DFT results

Al3Au7 (P63mc); optPBE-vdW; density of states within about 0.4 eV of the Fermi level 0.283 states/eV per atom